Computed values

rhombohedral CuAlO₂(011̄2) with a cubic CdS(110) overlayer by r2SCAN+rVV10 with HSE06 band edges => ΔE_v (CdS relative to CuAlO₂) -0.42 eV, ΔE_c (CdS relative to CuAlO₂) -1.80 eV
Se substituting for Si at the C54-TiSi₂(010)/Si(001) interface, 1.35 x 10^14 cm^-2 by DFT-r2SCAN (remark: the contact is strongly strained; an idealized interface; this method failed its lab check) => ΔE vs. main interface site (Si site, Si interior) 2.20 eV, energy at the substitutional site in the seventh Si atomic layer relative to the main interface site 2.16 eV, E_rel (substitutional, Si atomic layer 3, main interface site = 0) 0.32 eV, solute energy relative to the main interface site (Si site, second atomic layer on the Si side) 0.49 eV, energy change on moving the impurity from the main interface site to a substitutional site in the first silicon atomic layer 0.04 eV, ΔE(X_Si, layer 2 of C54-TiSi₂), referenced to the main interface site 0.00 eV